First-principles data

Ba2HgMoO6 (space group #225); HSE; E_form: -2.12 eV atom⁻¹
C2F6O (space group #11); r²SCAN+D3(BJ) (remark: doubtful: it includes the strain energy of another functional's geometry); E_form: -1.31 eV atom⁻¹